Calculated properties

HSE06-D3//r²SCAN+rVV10 gives CHF3 adsorbed on bare hexagonal La2O3(0001) (coverage 0.83 per nm², intact) (remark: not checked against measurements) a ΔE_ads (negative means binding) of -0.35 eV.
r²SCAN ΔSCF on r²SCAN+rVV10 geometries gives a C atom (in a molecule with no bond to the surface; bonded to 3 H and Pt; one of 3 alike) of intact adsorbed Pt(MeCp)Me3 on clean (110) surface of NiAl (surface coverage 1.08 nm⁻²) (remark: not checked against measurements; the hole is probably overscreened in this small cell; a charge-transfer final state, so the main line may lie higher) a C 1s BE shift (adsorbate-free surface WF added, ref. C bonded to 3 H and Pt in MeCpPtMe3 gas) of -0.39 eV and a final-state (screening) part of the C 1s shift (relative to C bonded to 3 H and Pt in gaseous Pt(MeCp)Me3, after adding the adsorbate-free surface's work function) of -1.11 eV.
r²SCAN predicts that an O atom (bonded to 3 In and 1 Zn; 3.60 Å from the defect) at interstitial H (charge -1; as a hydroxyl; nearest metals Zn at 2.4 Å, Zn at 2.7 Å, Zn at 2.7 Å, In at 2.8 Å and In at 2.9 Å) in a-InZnO (In:Zn = 2:1) (remark: not checked against measurements; a learned potential made the glass; it may ionize in a larger cell; metals trap two of the electrons, and in HSE06 such forms are almost never as stable as charge +1; includes a lasting rearrangement of the glass; without the cell's charged background, about 0.2 eV higher per unit of positive charge; with the core hole its sign may differ) has an initial-state O 1s core-level binding energy shift relative to the O average in the defect-free film of 0.03 eV and an initial-state contribution to the O 1s binding energy shift, referenced to the same atom with no defect present of 0.07 eV.
RPBE//rev-vdW-DF2 gives the reaction CH3CH(CH3)OH* → CH3CH(CH3)O* + H* on Ir(111) precovered with 2.9 PF3 per nm² (1.03 nm² cell) (remark: any barrier to entering the layer is left out) an ETS − E(gas-phase reactant) of 1.02 eV.
rev-vdW-DF2 gives SiHCl3 adsorbed on Co/Si-terminated CoSi(100) precovered with 0.6 iPr-dad per nm² (1.56 nm² cell, iPr-dad: 1,4-diisopropyl-1,4-diazabutadiene) (remark: this method missed its lab check on clean surfaces) a binding energy to the surface (negative if bound) of -1.82 eV.
LAK on r²SCAN geometries predicts that R3m-structured InGaZnO4 with 4.9×10²⁰ Ti atoms per cubic centimeter in place of 4% of its Zn atoms (ordered uncharged dopants in a crystal with separate gallium and zinc layers, r2SCAN-optimized lattice of the undoped material, spin-orbit effects ignored) (remark: the same calculation in HSE06 missed its lab check) has a Fermi energy EF above the valence-band maximum (VBM) of 3.068 eV, a doping-induced increase in optical bandgap of 1.100 eV, an electron conductivity effective mass of 0.428 m_e and a Drude plasma frequency of 1.78 eV.
GGA-PBEsol predicts that Mg substituting for Ir at the Σ3 (112)[1-10] symmetric tilt grain boundary in IrAl with the CsCl structure (Γ = 1/0.88 atoms/nm²) (remark: not checked against measurements) has an energy of the solute at its most stable segregation site minus that on a substitutional site in bulk IrAl of -0.83 eV.
rev-vdW-DF2 predicts that an ordered monolayer of the thiol C7H8S (R-SH → RS* + H*, R = benzyl, H* on a surface anion) on bare wurtzite ZnO(10-10) (3.98 molecules per nm², 2 per cell) (remark: this kind of calculation missed its lab check; such tilts were far too large) has an average tail tilt angle from the surface normal of 37.5 deg.